{"compound": "Sc4Ni3Si", "space_group": "No. 25", "method": "the RPA on a reaction (on r²SCAN's orbitals)", "RPA-calculated energy liberated on incorporation of H2 [eV per molecule]": 1.97}
{"compound": "dizirconium silicide", "space_group": "No. 140", "method": "the RPA on a reaction (on r²SCAN's orbitals)", "RPA-calculated energy liberated on incorporation of H2 [eV per molecule]": 1.52}